Within r²SCAN+U, Ni2FeSbO6 (R3) is found to have a ρ of 6.16 g/cm^3.
Th2Mn3Os (P6_3/mmc) was studied in r2SCAN, where its maximum atomic magnetic moment μ_max equals 3.59 μB, its saturation magnetic polarisation Js equals 0.00 T, its absolute value of the spin polarization at EF equals 0.0 % and its FM stabilisation energy against the most favourable competing order equals -106.7 meV per magnetic atom.